Pd3Pb2Te2 in Pmmn | r2SCAN+rVV10 | calculated Eg 0.00 eV
Sc3CuAl3Si2 in P-62m, No. 189 | DFT (r2SCAN) | mass density 3.70 g cm⁻³ | E_compound − E_competing phases -25 meV atom⁻¹ | cohesive energy per atom 4.67 eV per atom | density of states at the Fermi level 0.44 per eV per atom
ordered Sn0.75Ge0.25Te in R3m, No. 160 | r2SCAN+rVV10 | cell volume per atom 31.2 A^3/atom
ordered Ta0.5Nb0.5O2 in I41/a, No. 88 | hybrid DFT (HSE06) | calculated minimum direct energy gap 1.63 eV | calculated band gap including spin-orbit coupling 1.45 eV | mass density 8.03 g cm⁻³ | E_compound − E_competing phases 55 meV atom⁻¹
Cu3O2 in R-3m, No. 166 | DFT (r2SCAN) | total magnetic moment per atom 0.19 Bohr magnetons per atom
cadmium selenate in Pmn21, No. 31 | r2SCAN+rVV10 | cell volume per atom 13.2 A^3/atom
Ba3Ti2O7 in I4/mmm | r2SCANh | high-frequency relative permittivity 4.84 | min ω_opt(Γ) -170 cm⁻¹ | max. Gamma-point phonon frequency (incl. LO/TO splitting) 657 cm⁻¹
PrGaTe2 in P21/m, No. 11 | DFT (r2SCAN) | high-frequency dielectric constant ε∞ (r2SCAN) 14.85